{"formula": "Si dangling bond (backed by two C and one O) with added H near the interface of SiO2 on 3C-SiC(001)", "case": "0.7 Å into the 3C-SiC from interface 1", "xc": "DFT-HSE06", "remark": "one site in one model; a lower structure may be missing; this method missed its lab check", "binding energy of H relative to a free H atom (positive if bound), charge state 0 before and after binding [eV]": 3.77, "binding energy (positive if bound) relative to a free H atom (Fermi level at the VBM of 3C-SiC) [eV]": 2.32, "binding energy (positive if bound) relative to a free H atom (Fermi level at mid-gap of 3C-SiC) [eV]": 3.43, "binding energy (positive if bound) relative to a free H atom (Fermi level at the CBM of 3C-SiC) [eV]": 3.77}